Compound  Symmetry  System  Theory  Lowest optical phonon at the zone centre (negative if imaginary) [cm⁻¹]
GaPbO3  P-31m  on the lattice of AlPbO3  r2SCAN  57.55